Simulation summary

Within LAK on r2SCAN+rVV10 geometries, 2H-WSe2 (P63/mmc) with Os on 4.17% of the W sites (6.7×10²⁰ cm⁻³) (bulk layered crystal, periodic array of neutral dopants, at the undoped r2SCAN+rVV10 lattice, site symmetry mm2, no spin-orbit coupling) (remark: not checked against measurements) is found to have a center of gravity of the osmium d level in the conduction band referenced to the valence band maximum of 1.67 eV, a lower edge of the Os d level in the conduction band relative to the VBM of 1.32 eV, an upper limit of the conduction-band Os d level above the valence band maximum (VBM) of 2.32 eV, a degree of filling of the Os d-derived band lying in the conduction band of 0.0 % and a proportion of the osmium d level in the conduction band residing on osmium of 31 %.